Simulation summary

compound & space group & functional & remark & frequency of the lowest Γ-point optical mode (negative values denote imaginary frequencies) [cm⁻¹] \\
\hline
Hf3ZrC4 & P4/mmm & PBEsol & - & 112.1 \\
1T-platinum(IV) sulfide & - & LDA & doubtful: it relaxed to a cell whose proportions differ from the given one's by over 8% & 294.5 \\